Computed values

The Ga_{Si}-S_{O} associate in alpha-quartz SiO2 (charge +2, spin 1/2, about C1 symmetry, nucleus: S with 1 O at 1.58 Å and 1 Si at 2.35 Å, part of the defect and with the most spin) was studied in DD-PBE0 on HSE06 geometries (remark: the sign means little, as η is near 1), where its e²Qq/h of ³³S equals -35.6 MHz.